Calculated properties

α-cristobalite SiO2(101) with 4.9 single silanols per nm², C atom (in a molecule with no bond to the surface; bonded to H, N and 2 C; one of 2 alike) of intact adsorbed SiH3(NiPr2), coverage 0.61 per nm² / HSE06 ΔSCF on r²SCAN+rVV10 geometries (remark: its lab check passed, but had no case like this) / core-level C 1s binding energy (from the vacuum level of the adsorbate-free surface, calibrated to one measured line) 291.49 eV